DFT results

Within r2SCAN, the 12 O atoms (those within 4 Å of the defect) at an O vacancy (charge +2; the missing O was bonded to 3 In and 1 Zn; nearest metals In at 2.2 Å, In at 2.4 Å, Zn at 2.5 Å, In at 2.5 Å and Zn at 3.1 Å) in InGaZnO4 in the amorphous state (remark: not checked against measurements; a learned potential made the glass; without the cell's charged background, about 0.2 eV higher per unit of positive charge) is found to have a mean initial-state O 1s binding-energy shift (relative to the same atoms without the defect) of 0.43 eV.